First-principles data

the gas-phase oxidative addition Pt(CH3)2(cod) + HCl → PtH(CH3)2(cod)Cl, cod: 1,5-cyclooctadiene
functional: transition-state theory with Eckart tunneling on r²SCAN-D4//ωB97X-D3(BJ)
remark: the same calculation in ωB97M-V missed its lab check on rates; may be far slower at low pressure
log10 k_HPL at 100 °C (k in cm³/molecule/s): -24.8
log10 k_HPL at 200 °C (k in cm³/molecule/s): -22.3
log10 k_HPL at 300 °C (k in cm³/molecule/s): -20.7
log10 k_HPL at 400 °C (k in cm³/molecule/s): -19.5